DFT results

compound & case & functional & remark & result \\
\hline
Sb substituting for Si at the coincidence interface of Si-terminated CoSi2(111) with Ti(0001) & one solute atom per 0.86 nm², matched at 7:12 surface cells, rotated by 10.9°, Ti strained by -2.2% and -2.2% & r2SCAN & this method missed its lab check; an idealized interface, with no sites tried inside the Ti; the partner has distorted; the fracture surfaces are metastable; the host has moments that may be an artifact; the interface was relaxed in a higher electronic state; the conductor would break within itself first & Rice-Wang change in the work of separation per solute atom (negative if embrittling) (solute on the Ti fracture surface) -2.01 eV; change in the work of separation per area (solute on the Ti fracture surface) -0.38 J/m² \\
Mn_Si at the coincidence-site interface between C54 TiSi$_2$(001) and Ru(0001) & one impurity atom per 0.79 nm², supercell of 1:3 surface unit cells, 29.9° in-plane rotation, 2% and 1.4% strain applied to ruthenium, indexed with a < b < c & r2SCAN & this method missed its lab check; an idealized interface, with no sites tried inside the Ru; the conductor would break within itself first & Rice-Wang change in the work of separation per solute atom (negative if embrittling) (solute on the Ru fracture surface) -0.09 eV; change in the work of separation per area (solute on the Ru fracture surface) -0.02 J/m² \\
As-doped Σ11 (332)[1$\bar{1}$0] symmetric tilt grain boundary in bcc Mo & one solute per 0.93 nm² of boundary area & PBEsol & only its sign in r2SCAN was checked against measurements & Rice-Wang change in the work of separation per solute atom (negative if embrittling) (solute at its most stable site on either fracture surface) -2.01 eV \\
N at the Cu/SiO$_2$ coincidence phase boundary, (111) plane of Cu against the O-terminated (0001) plane of α-quartz SiO$_2$ & A = 0.66 nm² per solute, coincidence lattice of 4:1 surface meshes, azimuthal rotation 0°, SiO$_2$ strained by 2.8% and 2.8% & PBEsol & the same calculation in r2SCAN missed its lab check; an idealized interface, with no sites tried inside the SiO2; the fracture surfaces are metastable; the conductor would break within itself first; the bare oxygen-rich face may have a lower form & Rice-Wang change in the work of separation per solute atom (negative if embrittling) (solute on the Cu fracture surface) -0.86 eV \\
Nb at the Σ11 (113)[1-10] symmetric tilt grain boundary in fcc Ir & one solute atom per 0.86 nm² & r2SCAN & only its sign was checked against measurements & Rice-Wang change in the work of separation per solute atom (negative if embrittling) (solute left where the cleavage finds it) 0.42 eV; change in the work of separation per area (solute left where the cleavage finds it) 0.08 J/m² \\
As substituting for Si at the metastable form of the coincidence interface of Si-terminated NiSi2(111) with O-terminated α-quartz SiO2(0001) & one solute atom per 0.88 nm², matched at 7:4 surface cells, rotated by 19.1°, SiO2 strained by 2.4% and 2.4% & r2SCAN & this method missed its lab check; an idealized interface, with no sites tried inside the SiO2; the partner has distorted; the clean interface may be only metastable; the fracture surfaces are metastable; the conductor would break within itself first; the bare oxygen-rich face may have a lower form & Rice-Wang change in the work of separation per solute atom (negative if embrittling) (solute on the NiSi2 fracture surface) -0.60 eV; change in the work of separation per area (solute on the NiSi2 fracture surface) -0.11 J/m² \\
W (bcc) sigma-5 (210)[001] symmetric tilt boundary containing Ta & one solute per 0.90 nm² of boundary area & r2SCAN & only its sign was checked against measurements & Rice-Wang change in the work of separation per solute atom (negative if embrittling) (solute at its most stable site on either fracture surface) 0.01 eV; change in the work of separation per area (solute at its most stable site on either fracture surface) 0.00 J/m² \\
Pd at the Σ7 (21-30)[0001] symmetric tilt grain boundary in hcp Ru & one solute atom per 0.61 nm² & PBEsol & only its sign in r2SCAN was checked against measurements; the host has moments that may be an artifact & Rice-Wang change in the work of separation per solute atom (negative if embrittling) (solute at its most stable site on either fracture surface) -0.63 eV \\
Mg segregated at the Σ5 (310)[001] symmetric tilt grain boundary in fcc Rh & one solute per 0.91 nm² of boundary area & PBEsol & only its sign in r2SCAN was checked against measurements & Rice-Wang change in the work of separation per solute atom (negative if embrittling) (solute at its most stable site on either fracture surface) -0.86 eV \\
CoSi$_2$(111)/bilayer graphene coincidence interface with Si-terminated CoSi$_2$, Ru on a Si site & one solute atom per 1.10 nm², matched at 3:7 surface cells, rotated by 10.9°, graphene strained by 0.1% and 0.1% & r²SCAN+rVV10 & the same calculation in r2SCAN missed its lab check; an idealized interface, with no sites tried inside the graphene & Rice-Wang change in the work of separation per solute atom (negative if embrittling) (solute on the CoSi2 fracture surface) -0.03 eV; change in the work of separation per area (solute on the CoSi2 fracture surface) 0.00 J/m² \\
W substituting for Al at the Σ5 (310)[001] symmetric tilt grain boundary in θ-CuAl2 & one solute atom per 0.91 nm² & PBEsol & not checked against measurements & Rice-Wang change in the work of separation per solute atom (negative if embrittling) (solute at its most stable site on either fracture surface) 0.17 eV \\
W occupying an Al site at the coincidence-site-lattice Σ9 (221)[1$\bar{1}$0] symmetric tilt boundary in CsCl-type RuAl & one solute per 0.80 nm² of boundary area & r2SCAN & not checked against measurements; the fracture surfaces are metastable & Rice-Wang change in the work of separation per solute atom (negative if embrittling) (solute at its most stable site on either fracture surface) -0.26 eV; change in the work of separation per area (solute at its most stable site on either fracture surface) -0.05 J/m²; free-surface segregation energy from a substitutional site in bulk RuAl (negative if bound) (solute at its most stable site on either fracture surface) 0.13 eV \\
Mo substitution for Si at the (114)[1$\bar{1}$0] symmetric tilt GB in C11b-type WSi$_2$ & one solute per 0.82 nm² of boundary area & PBEsol & not checked against measurements; the fracture surfaces are metastable & Rice-Wang change in the work of separation per solute atom (negative if embrittling) (solute left where the cleavage finds it) 0.60 eV \\
Sn at the coincidence interface of Cu(001) with TiN(001) & one solute atom per 0.83 nm², matched at 13:9 surface cells, rotated by 33.7°, TiN strained by 1.5% and 1.5% & r2SCAN & this method missed its lab check; an idealized interface, with no sites tried inside the TiN & Rice-Wang change in the work of separation per solute atom (negative if embrittling) (solute on the Cu fracture surface) -0.86 eV; change in the work of separation per area (solute on the Cu fracture surface) -0.17 J/m² \\
C at the Σ3 (112)[1-10] symmetric tilt grain boundary in bcc Ta & one solute atom per 0.80 nm² & PBEsol & only its sign in r2SCAN was checked against measurements & Rice-Wang change in the work of separation per solute atom (negative if embrittling) (solute at its most stable site on either fracture surface) 0.38 eV \\
CoSi$_2$(111) (Si-terminated)/WC-type TaN(0001) (Ta-terminated) CSL interface with Ru in place of Co & A = 0.86 nm² per solute, coincidence lattice of 7:12 surface meshes, azimuthal rotation 10.9°, TaN strained by -2.2% and -2.2% & RPBE & the same calculation in r2SCAN missed its lab check; an idealized interface, with no sites tried inside the TaN; the conductor would break within itself first & Rice-Wang change in the work of separation per solute atom (negative if embrittling) (solute on the TaN fracture surface) 1.40 eV \\
Si at the coincidence boundary between Ir (111) and Ti (0001) & solute coverage 1 atom per 1.02 nm², 16:13 coincidence cell, 13.9° rotation, Ti strained 2.7% and 2.7% & r2SCAN & this method missed its lab check; an idealized interface, with no sites tried inside the Ti; the interface's composition is only metastable; a lower structure may exist; the conductor would break within itself first & Rice-Wang change in the work of separation per solute atom (negative if embrittling) (solute on the Ir fracture surface) -0.77 eV; change in the work of separation per area (solute on the Ir fracture surface) -0.12 J/m² \\
silicon substituting for nickel at the coincidence interface of NiAl(110) with N-terminated wurtzite-type AlN(000$\bar{1}$) & A = 0.93 nm² per solute, coincidence lattice of 8:11 surface meshes, azimuthal rotation 12.4°, AlN strained by 3.7% and -2.7% & r2SCAN & this method missed its lab check; an idealized interface, with no sites tried inside the AlN; the conductor would break within itself first & Rice-Wang change in the work of separation per solute atom (negative if embrittling) (solute on the NiAl fracture surface) -0.33 eV; change in the work of separation per area (solute on the NiAl fracture surface) -0.06 J/m² \\
Y at the coincidence interface of Cu(111) with Ru(0001) & one solute atom per 0.72 nm², matched at 13:12 surface cells, rotated by 16.1°, Ru strained by -2.7% and -2.7% & r2SCAN & this method missed its lab check; an idealized interface, with no sites tried inside the Ru; the conductor would break within itself first & Rice-Wang change in the work of separation per solute atom (negative if embrittling) (solute on the Cu fracture surface) -0.83 eV; change in the work of separation per area (solute on the Cu fracture surface) -0.18 J/m² \\
W replacing Sc at the coincidence interface between Al$_3$Sc(111) and Ru(0001) & solute coverage 1 atom per 0.87 nm², 3:13 coincidence cell, 16.1° rotation, Ru strained 2.7% and 2.7% & PBEsol & the same calculation in r2SCAN missed its lab check; an idealized interface, with no sites tried inside the Ru; the conductor would break within itself first & Rice-Wang change in the work of separation per solute atom (negative if embrittling) (solute on the Al3Sc fracture surface) 0.17 eV \\
Nb segregated at the Σ3 (111)[1$\bar{1}$0] symmetric tilt grain boundary in fcc Cu & one solute per 0.66 nm² of boundary area & RPBE & only its sign in r2SCAN was checked against measurements & Rice-Wang change in the work of separation per solute atom (negative if embrittling) (solute at its most stable site on either fracture surface) -0.02 eV \\
substitutional Mg on the Ni site at the Σ3 (111)[1$\bar{1}$0] symmetric tilt grain boundary of CsCl-type NiAl & one solute per 0.57 nm² of boundary area & RPBE & not checked against measurements; the fracture surfaces are metastable & Rice-Wang change in the work of separation per solute atom (negative if embrittling) (solute left where the cleavage finds it) -0.89 eV \\
H_i at the Al$_3$Sc(111)/w-AlN(000$\bar{1}$) (N-terminated) commensurate interface & A = 1.16 nm² per solute, coincidence lattice of 4:13 surface meshes, azimuthal rotation 13.9°, AlN strained by 3.2% and 3.2% & r2SCAN & this method missed its lab check; an idealized interface, with no sites tried inside the AlN; on the faces it's nearly two separate defects; the conductor would break within itself first; the fracture surfaces are metastable & Rice-Wang change in the work of separation per solute atom (negative if embrittling) (solute on the Al3Sc fracture surface) -0.39 eV; change in the work of separation per area (solute on the Al3Sc fracture surface) -0.05 J/m² \\
W at the coherent interface of Ir(111) with Ru(0001) & one solute atom per 0.77 nm², matched at 1:1 surface cells, rotated by 0°, Ru strained by 0.5% and 0.5% & PBEsol & the same calculation in r2SCAN missed its lab check; an idealized interface, with no sites tried inside the Ru; the conductor would break within itself first & Rice-Wang change in the work of separation per solute atom (negative if embrittling) (solute on the Ir fracture surface) -0.47 eV \\